crystal & system & theory & remark & energy relative to the preferred form with site symmetry -3 [eV] & mean nearest-neighbor distance of Sn [Å] & shortest nearest-neighbor distance of Sn [Å] & longest nearest-neighbor distance of Sn [Å] & displacement of Sn from the lattice site [Å] \\
\hline
Sn-doped In2O3 (Ia-3, 6.25% of In sites substituted, 1.9×10²¹ cm⁻³) & periodic array of neutral dopants, site beside 6 O, at the undoped r2SCAN lattice, a competing form, moved to the site beside 6 O, site symmetry 2 & r2SCAN & not checked against measurements & 0.070 & 2.109 & 2.066 & 2.154 & 0.01 \\